DFT results

hydroxylated m-HfO2(-111) with terminal and bridging OH coverages of 2.3 and 2.3 nm⁻², O atom (bonded to C) of intact adsorbed tricarbonyl(1,3-cyclohexadiene)ruthenium, areal coverage of 0.76 per square nanometer / r2SCAN ΔSCF on r2SCAN+rVV10 geometries (remark: not checked against measurements) / core-level O 1s binding-energy shift (relative to O bonded to C in gaseous Ru(chd)(CO)3) -0.10 eV / initial-state part of the O 1s shift (relative to O bonded to C in gaseous Ru(chd)(CO)3) 0.74 eV / final-state (screening) part of the O 1s shift (relative to O bonded to C in gaseous Ru(chd)(CO)3) -0.84 eV
4H-SiC(0001), with one H on each top Si atom, O atom (in HO2; bonded to O, and to Si of the surface; accepting an H bond from O) of reacted O3 (split into OH (with H from the slab, on Si) and HO2 (with H from the slab, on Si)), coverage 1.02 per nm² / PBEsol ΔSCF on r2SCAN+rVV10 geometries (remark: not checked against measurements; other products may be lower; less sure, as electrons probably drifted into a level that the hole pulls down) / core-level O 1s binding-energy shift (relative to O bonded to 2 O in gaseous O3) -9.05 eV
low-density a-InGaZnO4 model with ρ = 5.53 g·cm⁻³, O atom (of a hydroxyl; neighbours In at 2.19 Å (which has 6 O), In at 2.20 Å (6 O); H at 0.965 Å; 0.97 Å from the defect) at interstitial H (charge +1; as a hydroxyl; nearest metals In at 2.7 Å, In at 2.7 Å, Ga at 2.9 Å, In at 3.6 Å and Ga at 4.0 Å) / r2SCAN ΔSCF (remark: a learned potential made the glass; without the cell's charged background, about 0.2 eV higher per unit of positive charge) / O 1s chemical shift in binding energy, referenced to the average of all O sites in the defect-free film 1.08 eV
amorphous SiO2 with 4.1 OH groups/nm², O atom (in CH2O; bonded to C, and to Si of the surface) of reacted HCHO (inserted into a surface Si-O bond), areal coverage of 0.69 per square nanometer / PBEsol ΔSCF on r2SCAN+rVV10 geometries (remark: not checked against measurements; one small patch, and a learned potential made the glass; the surface is metastable, as it has a lower form; other products may be lower) / O 1s XPS chemical shift referenced to the O atom bonded to C in the free HCHO molecule -1.12 eV
HfO2/SiO2 on strained Si0.75Ge0.25(001) with the in-plane lattice constant of Si, O atom (bonded to 2 Si at 1.61 to 1.64 Å with an angle of 124°; 2.4 Å into the amorphous SiO2 from the SiO2/HfO2 interface nearest the channel's lower face) in a stack / r2SCAN ΔSCF on HSE06 geometries (remark: atoms' shifts narrowly missed their lab check; one small model of the interface; the alloy is an ordered stand-in) / O 1s binding energy minus its mean inside the amorphous SiO2 on the top side of the channel -0.23 eV
amorphous Ga-Zn oxide (Ga:Zn = 1:1), O atom (neighbours Ga at 1.83 Å (which has 4 O), Zn at 1.94 Å (4 O), Zn at 2.02 Å (4 O); 3.4 Å from the defect) at an O vacancy (charge 0; the missing O was bonded to 1 Ga and 3 Zn; nearest metals Ga at 1.6 Å, Zn at 1.8 Å, Zn at 2.5 Å, Zn at 2.7 Å and Ga at 3.6 Å) / HSE06 ΔSCF on r2SCAN geometries (remark: not checked against measurements; a learned potential made the glass) / O 1s chemical shift in binding energy, referenced to the average of all O sites in the defect-free film -1.17 eV
o-Hf0.5Zr0.5O2(100) on a-Al2O3, O atom (bonded to 3 Al at 1.75 to 1.97 Å; 2.4 Å from the defect's centre; 2.4 Å into the amorphous Al2O3 from the interface) at interstitial H (charge -1; 2.3 Å into the amorphous Al2O3 from the interface) in a stack / r2SCAN ΔSCF on HSE06 geometries (remark: atoms' shifts narrowly missed their lab check; one small model of the interface; the alloy is an ordered stand-in; includes a wider rearrangement of the stack; atoms move off their sites) / O 1s BE shift vs. the same atom without the defect -0.88 eV
Si(001) with an overlayer of SiO2 (model 3), O atom (bonded to 2 Si at 1.62 to 1.64 Å with an angle of 132°; 3.4 Å from the defect's centre; 1.6 Å into the Si from the interface) at a Si dangling bond (backed by three Si, a model of the Pb1 centre) (charge 0; spin moment 1 μB; 1.1 Å into the Si from the interface) in a stack / r2SCAN ΔSCF on HSE06 geometries (remark: atoms' shifts narrowly missed their lab check; one small model of the interface; the mean of any spin-split line) / O 1s BE shift vs. the same atom without the defect -0.05 eV